N in an interstitial position in monoclinic HfO2 (charge 0, spin 1/2, about C1 symmetry, nucleus: Hf with 7 O at 2.07 to 2.30 Å and 1 N at 2.21 Å, 2.21 Å from the atom with the most spin) was studied in HSE06 (remark: the isotropic part lacks core polarization), where its ¹⁷⁷Hf principal hyperfine coupling constant (smallest in magnitude) equals -11.5 MHz, its ¹⁷⁷Hf HFC principal value Aii (second largest in magnitude) equals -12.0 MHz and its ¹⁷⁷Hf HFC principal value Aii (greatest in magnitude) equals -12.4 MHz.